First-principles data

| Formula | System | Functional | Remark | Base-10 logarithm of the Arrhenius A factor for reaction from the adsorbed precursor state in s⁻¹ at 250 °C | log10[k(250 °C)/s⁻¹] for the adsorbed precursor state reacting |
|---|---|---|---|---|---|
| bare W(110) | reaction Mo(CO)6 → Mo(CO)5* + CO* at a full inhibitor layer of octylphosphonic acid (bound by OctPO3H2 → PC8H18O3* + ½ H2; 5.4 per nm²), 1.48 nm² cell, gas at 10 Pa | transition-state theory on r2SCAN+rVV10 | not checked against measurements; from a constrained structure, not a true saddle; the inhibitors move aside, over an unknown barrier; with estimated vibrations | 10.0 | -74.6 |